Calculations on a neutral B vacancy (site 1 of 3) in Ta2NbMoB4 (space group Amm2) (24-atom cell) with PBEsol yield a reflectance at 589 nm of 52.91 %, a refractive index at 589 nm of 3.266, an optical constant k at λ = 589 nm of 3.089, a refractive index at 193 nm of 1.896 and an optical constant k at λ = 193 nm of 2.258.

Calculations on ZrVN2 (space group P4/mmm) with r2SCAN (remark: doubtful: two programs disagree under PBEsol) yield a reflectance at 589 nm of 20.54 % and an optical constant k at λ = 589 nm of 1.024.

With r2SCAN, we obtain for B2 NiMn a reflectance at 589 nm of 48.92 %, a refractive index at 589 nm of 2.325, an optical constant k at λ = 589 nm of 2.674, a refractive index at 193 nm of 0.904 and an optical constant k at λ = 193 nm of 1.718.

With PBEsol, we obtain for Au6Si (space group R-3) a reflectance at 589 nm of 63.90 %, a refractive index at 589 nm of 1.716, an optical constant k at λ = 589 nm of 3.411, a refractive index at 193 nm of 1.768 and an optical constant k at λ = 193 nm of 1.827.

Calculations on HfZr3O8 (space group Pm) with HSE06+BSE yield a reflectance at 589 nm of 17.80 % and a refractive index at 589 nm of 2.460.

With mBEEF, we obtain for Ti2NbSi2 (space group P4/mbm) a reflectance at 589 nm of 51.07 %, a refractive index at 589 nm of 3.409, an optical constant k at λ = 589 nm of 2.903, a refractive index at 193 nm of 1.950 and an optical constant k at λ = 193 nm of 2.515.

Calculations on TaSn$_3$S$_6$Se$_2$ (space group Pm) with rev-vdW-DF2 yield a reflectance at 589 nm of 30.04 %, a refractive index at 589 nm of 3.029, an optical constant k at λ = 589 nm of 1.043, a refractive index at 193 nm of 1.905 and an optical constant k at λ = 193 nm of 2.502.

With r2SCAN, we obtain for Na$_2$Cd$_2$PBi (space group Cm) a reflectance at 589 nm of 36.16 %, a refractive index at 589 nm of 3.424, an optical constant k at λ = 589 nm of 1.372, a refractive index at 193 nm of 0.839 and an optical constant k at λ = 193 nm of 2.025.

Calculations on Ta$_3$Os (space group P4/mmm) with PBEsol yield a reflectance at 589 nm of 51.53 %, a refractive index at 589 nm of 3.301, an optical constant k at λ = 589 nm of 2.957, a refractive index at 193 nm of 1.593 and an optical constant k at λ = 193 nm of 2.951.

Calculations on Cu$_2$GeTeSe$_2$ (space group Cmc2$_1$) with PBEsol yield a reflectance at 589 nm of 37.89 %, a refractive index at 589 nm of 3.391, an optical constant k at λ = 589 nm of 1.599, a refractive index at 193 nm of 2.003 and an optical constant k at λ = 193 nm of 2.130.

With PBEsol, we obtain for V$_2$AuS$_4$ (space group Imm2) a reflectance at 589 nm of 41.93 %, a refractive index at 589 nm of 3.835, a refractive index at 193 nm of 1.451 and an optical constant k at λ = 193 nm of 2.054.

With r2SCAN, we obtain for Sc2Pt4Zn3 (space group C2/m) a reflectance at 589 nm of 55.56 %, a refractive index at 589 nm of 3.035, an optical constant k at λ = 589 nm of 3.322, a refractive index at 193 nm of 1.569 and an optical constant k at λ = 193 nm of 2.154.